{"formula": "hexagonal La2O3", "sg": "P-3m1", "case": "Hf on La's site next to a vacancy of La, charge -1, spin 1/2, about C1 symmetry, nucleus: La with 7 O at 2.36 to 2.86 Å, 2.86 Å from the atom with the most spin", "xc": "PBEsol on HSE06 geometries", "remark": "this charge is never the stable one; not fully relaxed; the isotropic part lacks core polarization", "isotropic ¹³⁹La hyperfine coupling a [MHz]": -18.5, "axial ¹³⁹La hyperfine coupling b (A∥ = a + 2b) [MHz]": -0.94}